Calculated properties

Calculations on AlCuHg2S4 [#121] with DFT-PBEsol (remark: doubtful: the gap is so narrow that the bands may be inverted) yield an electron band mass of 0.06 m_0. With AM05, we obtain for Li2HfBr2I4 [C2/m] (remark: doubtful) an electron band mass of 1.19 m_0. With DFT (r2SCAN), we obtain for AgAuK6O2 [#187] an electron band mass of 0.73 m_0. Calculations on AlF6KRb2 [#164] with mBEEF yield an electron band mass of 0.77 m_0. With DFT-PBEsol, we obtain for Hg2In3Na3Te8 [#81] an electron band mass of 0.10 m_0. Calculations on B2GaInN5Sc [#8] with DFT (r2SCAN) yield an electron band mass of 0.49 m_0. Calculations on As2BaMgSr [#36] with DFT (r2SCAN) yield an electron band mass of 0.36 m_0. Calculations on AlNaO6Pb2 [#146] with hybrid DFT (HSE06) yield an electron band mass of 0.27 m_0. With DFT (LDA), we obtain for Sn2Pb2STe2Se [Pm] (remark: doubtful) an electron band mass of 0.20 m_0. Calculations on FScSe [#63] with DFT-PBEsol yield an electron band mass of 3.18 m_0. With DFT (LDA), we obtain for Cd5S4Se2Zn [#25] an electron band mass of 0.09 m_0. With DFT-PBEsol, we obtain for BaCd2O4Tl2 [#12] an electron band mass of 0.47 m_0.